Calculated properties

Q: What does PET-MAD-S 1.6 (machine-learned potential) give for Li₈OTe₃ [No. 221] (remark: doubtful: the cell and its end members may not have kept one structure)?
A: The formation energy referenced to the Fm3̄m phases of Li₂O and Li₂Te is 184.6 meV per atom.